First-principles data

## rock-salt ScSe, +1.5% uniaxial deformation along [110]
r²SCAN results
near-Fermi-level density of states (DOS, window half-width ≈ 0.2 eV): 0.605 states/eV per atom
average v_F: 6.554 10⁵ m/s
orientationally averaged unscreened plasma frequency: 5.943 eV
bulk resistivity × MFP, directional mean: 9.717 10⁻¹⁶ Ω m²
energy relative to the unstrained structure: 1.376 meV/atom
uniaxial stress σ (positive in tension): 1.356 GPa

## hexagonal RuCu [P-6m2]
PBE+SOC results
near-Fermi-level density of states (DOS, window half-width ≈ 0.2 eV): 1.241 states/eV per atom
average v_F: 3.597 10⁵ m/s

## RhO2 [P42/mnm]
PBEsol results
near-Fermi-level density of states (DOS, window half-width ≈ 0.2 eV): 0.601 states/eV per atom
orientationally averaged unscreened plasma frequency: 3.748 eV
unscreened plasma energy in the basal plane: 3.921 eV
Drude plasma frequency for light polarized along c: 3.376 eV
bulk resistivity × MFP, directional mean: 10.99 10⁻¹⁶ Ω m²
ρλ perpendicular to the c-axis: 10.56 10⁻¹⁶ Ω m²

## VNb2CN2 [I4/mmm], on the lattice of ZrNb2CN2
WC results
near-Fermi-level density of states (DOS, window half-width ≈ 0.2 eV): 0.599 states/eV per atom

## Zr2TaC3 [P-3m1]
PBEsol+SOC results
near-Fermi-level density of states (DOS, window half-width ≈ 0.2 eV): 0.255 states/eV per atom

## tetragonal TiAu [P4/nmm], at the lattice parameters of TiCu
PBE results
near-Fermi-level density of states (DOS, window half-width ≈ 0.2 eV): 0.439 states/eV per atom
average v_F: 4.942 10⁵ m/s

## cubic TiAu2Al [Fm-3m], at the lattice parameters of ScAu2Al
MS2 results
near-Fermi-level density of states (DOS, window half-width ≈ 0.2 eV): 0.463 states/eV per atom

## ε-TaN [P-62m]
r²SCAN results
near-Fermi-level density of states (DOS, window half-width ≈ 0.2 eV): 0.085 states/eV per atom

## yuanjiangite (AuSn)
PBE results
near-Fermi-level density of states (DOS, window half-width ≈ 0.2 eV): 0.340 states/eV per atom
average v_F: 11.42 10⁵ m/s

## LuPd2Pb [Fm-3m], on the lattice of LuPd2Sn
PBEsol results
near-Fermi-level density of states (DOS, window half-width ≈ 0.2 eV): 0.431 states/eV per atom
average v_F: 6.166 10⁵ m/s

## Ti2HfC3 [I4/mmm]
r²SCAN results
near-Fermi-level density of states (DOS, window half-width ≈ 0.2 eV): 0.125 states/eV per atom
orientationally averaged unscreened plasma frequency: 3.246 eV
unscreened plasma energy in the basal plane: 3.109 eV
bulk resistivity × MFP, directional mean: 28.75 10⁻¹⁶ Ω m²
ρλ perpendicular to the c-axis: 31.23 10⁻¹⁶ Ω m²
out-of-plane (c-axis) ρλ product: 24.82 10⁻¹⁶ Ω m²

## trigonal HfNbCN [P3m1]
PBEsol results
near-Fermi-level density of states (DOS, window half-width ≈ 0.2 eV): 0.175 states/eV per atom
average v_F: 4.795 10⁵ m/s
isotropic shear modulus μ (Hill approximation): 165.7 GPa
VRH Young's modulus: 417.6 GPa
elastic modulus C11: 551.2 GPa
elastic modulus C12: 172.3 GPa

## L12 TiRh3
PW91 results
near-Fermi-level density of states (DOS, window half-width ≈ 0.2 eV): 0.922 states/eV per atom
average v_F: 4.030 10⁵ m/s

## hcp Zn, +3.6% [11-20] uniaxial strain, lateral dimensions fixed
PBEsol results
near-Fermi-level density of states (DOS, window half-width ≈ 0.2 eV): 0.243 states/eV per atom
average v_F: 12.72 10⁵ m/s
orientationally averaged unscreened plasma frequency: 9.359 eV
bulk resistivity × MFP, directional mean: 8.291 10⁻¹⁶ Ω m²
observed: unstrained Zn (P63/mmc): plasma energy 10 eV

## fluorite-type LaH2 [Fm-3m], +1% biaxial strain in (001), no Poisson relaxation
PBE results
near-Fermi-level density of states (DOS, window half-width ≈ 0.2 eV): 0.333 states/eV per atom
average v_F: 4.899 10⁵ m/s
energy relative to the unstrained structure: 1.132 meV/atom
mean in-plane stress σ_∥ (positive = tensile): 1.354 GPa

## CaPd2Si2 [I4/mmm]
PBEsol results
near-Fermi-level density of states (DOS, window half-width ≈ 0.2 eV): 0.529 states/eV per atom
isotropic shear modulus μ (Hill approximation): 45.48 GPa
VRH Young's modulus: 120.8 GPa
elastic modulus C11: 173.2 GPa
elastic modulus C12: 65.93 GPa
elastic modulus C13: 98.42 GPa

## trigonal TaRe2 [P-3m1]
r²SCAN results
near-Fermi-level density of states (DOS, window half-width ≈ 0.2 eV): 0.717 states/eV per atom
average v_F: 6.376 10⁵ m/s

## trigonal Cu2Al3 [P-3m1], +2% biaxial strain in (0001), no Poisson relaxation
WC results
near-Fermi-level density of states (DOS, window half-width ≈ 0.2 eV): 0.281 states/eV per atom

## IrO2 [P42/mnm], at 1.5 GPa
r²SCAN results
near-Fermi-level density of states (DOS, window half-width ≈ 0.2 eV): 0.474 states/eV per atom
orientationally averaged unscreened plasma frequency: 3.925 eV
unscreened plasma energy in the basal plane: 4.248 eV
Drude plasma frequency for light polarized along c: 3.180 eV
bulk resistivity × MFP, directional mean: 11.99 10⁻¹⁶ Ω m²
ρλ perpendicular to the c-axis: 10.66 10⁻¹⁶ Ω m²

## trigonal VNbC [P3m1]
LDA results
near-Fermi-level density of states (DOS, window half-width ≈ 0.2 eV): 0.621 states/eV per atom
average v_F: 2.343 10⁵ m/s

## tetragonal PdAg [P4/mmm], at the lattice parameters of PdZn
r²SCAN results
remark: doubtful
near-Fermi-level density of states (DOS, window half-width ≈ 0.2 eV): 0.400 states/eV per atom

## tetragonal Ta2Si [I4/mcm]
PBE results
near-Fermi-level density of states (DOS, window half-width ≈ 0.2 eV): 0.554 states/eV per atom

## C15 Laves phase BaPd2 [Fd-3m]
LDA results
near-Fermi-level density of states (DOS, window half-width ≈ 0.2 eV): 0.243 states/eV per atom

## VWCP [R3m]
RPBE results
near-Fermi-level density of states (DOS, window half-width ≈ 0.2 eV): 0.537 states/eV per atom
average v_F: 3.349 10⁵ m/s

## L12 AgPt3
LDA results
near-Fermi-level density of states (DOS, window half-width ≈ 0.2 eV): 0.850 states/eV per atom
average v_F: 4.161 10⁵ m/s

## tetragonal C3Si5 [P-4m2]
PBEsol results
near-Fermi-level density of states (DOS, window half-width ≈ 0.2 eV): 0.205 states/eV per atom

## beta-MoB2 [R-3m]
PBE results
near-Fermi-level density of states (DOS, window half-width ≈ 0.2 eV): 0.309 states/eV per atom

## rhombohedral PtAu [R-3m]
PBE results
near-Fermi-level density of states (DOS, window half-width ≈ 0.2 eV): 0.588 states/eV per atom
average v_F: 6.365 10⁵ m/s
orientationally averaged unscreened plasma frequency: 6.681 eV
unscreened plasma energy in the basal plane: 6.952 eV
Drude plasma frequency for light polarized along c: 6.101 eV
bulk resistivity × MFP, directional mean: 8.409 10⁻¹⁶ Ω m²

## TiN
revPBE results
near-Fermi-level density of states (DOS, window half-width ≈ 0.2 eV): 0.406 states/eV per atom
average v_F: 7.280 10⁵ m/s

## tetragonal Hf4CN2 [I4/mmm]
WC results
near-Fermi-level density of states (DOS, window half-width ≈ 0.2 eV): 0.469 states/eV per atom

## Cu3Au-type TaIr3
PBEsol results
near-Fermi-level density of states (DOS, window half-width ≈ 0.2 eV): 0.361 states/eV per atom
average v_F: 6.129 10⁵ m/s
isotropic shear modulus μ (Hill approximation): 227.9 GPa
VRH Young's modulus: 564.2 GPa
elastic modulus C11: 585.9 GPa
elastic modulus C12: 245.3 GPa

## tetragonal TiRuAgAl [I-4m2]
PBE results
near-Fermi-level density of states (DOS, window half-width ≈ 0.2 eV): 0.692 states/eV per atom
average v_F: 3.313 10⁵ m/s